A neutral Cu interstitial defect in hexagonal SnC (P63mc, #186) (C-rich environment, 32 atoms per supercell) was studied in DFT (PBEsol) (remark: doubtful: it includes the strain energy of another functional's geometry), where its formation enthalpy equals 3.35 eV.